Simulation summary

rev-vdW-DF2//r2SCAN+rVV10 predicts that ZrCp(NMe2)3 adsorbed on Si(100)-(2×1), with one OH and one H on each dimer, and every OH on the same side of the row (coverage 0.85 per nm², reacted: ZrC11H24N3 (with H from the surface, on O)) (remark: not checked against measurements; other products may be lower) has an adsorption energy with surface reaction, referenced to the gas-phase molecule (exothermic negative) of -2.32 eV.